Computed values

We ran r²SCAN+rVV10 on SrHfO₃ with the perovskite structure ((001)-oriented film under 0% biaxial strain, Pnma phase) (remark: not checked against measurements) and found that its average length of the bonds to strontium is 2.688 angstrom, its shortest Sr bond length is 2.519 angstrom, its Sr-site ECoN is 8.2, its maximum Sr displacement from the ideal position is 0.16 angstrom, its average length of the bonds to hafnium is 2.078 angstrom and its shortest Hf bond length is 2.077 angstrom. We ran r²SCAN+rVV10 on Zr-alloyed SrTiO₃ perovskite with 1 Zr on the Ti sublattice per 4 formula units (stress-free P1 structure) (remark: not checked against measurements; its symmetry isn't settled) and found that its average length of the bonds to strontium is 2.738 angstrom, its shortest Sr bond length is 2.548 angstrom, its Sr-site ECoN is 10.7, its maximum Sr displacement from the ideal position is 0.12 angstrom, its average length of the bonds to zirconium is 2.070 angstrom and its shortest Zr bond length is 2.060 angstrom.